Calculated properties

monoclinic HfO2, W_{Hf}-O_{i} pair, charge -1, spin 1/2, about C1 symmetry, nucleus: O with 1 W at 2.05 Å, 2 Hf at 2.06 to 2.09 Å and 1 O at 2.33 Å, 2.05 Å from the atom with the most spin
functional: HSE06
remark: the sign means little, as η is near 1
nuclear quadrupole coupling constant of ¹⁷O: 3.74 MHz
quadrupole asymmetry parameter: 0.92

sapphire (Al2O3), Zn_{Al}-Zn_{Al} pair, charge -1, spin 1/2, about C1 symmetry, nucleus: O with 3 Al at 1.82 to 1.95 Å and 1 Zn at 2.15 Å, 2.78 Å from the atom with the most spin
functional: PBEsol on HSE06 geometries
remark: HSE06, which gave the structure, may spread the hole too far; the sign means little, as η is near 1
nuclear quadrupole coupling constant of ¹⁷O: 1.66 MHz

alpha-quartz SiO2 (P3221, No. 154), Hf_{Si}-N_{O} pair, charge +2, spin 1/2, about C1 symmetry, nucleus: O with 2 Si at 1.58 to 1.61 Å, 3.46 Å from the atom with the most spin
functional: r2SCAN on HSE06 geometries
nuclear quadrupole coupling constant of ¹⁷O: -4.92 MHz
integrated spin magnetization in the atom's Voronoi volume: 0.016 electrons

monoclinic ZrO2 (P21/c, No. 14), Pt_{Zr} center, charge +1, spin 1/2, about C1 symmetry, nucleus: O with 1 Pt at 2.00 Å and 3 Zr at 2.18 to 2.34 Å, 3.93 Å from the atom with the most spin
functional: r2SCAN on HSE06 geometries
nuclear quadrupole coupling constant of ¹⁷O: -5.76 MHz
integrated spin magnetization in the atom's Voronoi volume: 0.032 electrons

HfZrO4 (Pc), C on O's site next to Ta on Hf's site, polar orthorhombic phase, Hf and Zr in alternate (001) planes, charge 0, spin 1/2, on the O site with 2 Hf and 1 Zr at a mean 2.11 Å, about C1 symmetry, nucleus: O with 2 Zr at 2.03 to 2.15 Å and 1 Hf at 2.12 Å, 2.91 Å from the atom with the most spin
functional: r2SCAN on HSE06 geometries
remark: this charge is never the stable one
nuclear quadrupole coupling constant of ¹⁷O: 1.46 MHz
integrated spin magnetization in the atom's Voronoi volume: 0.020 electrons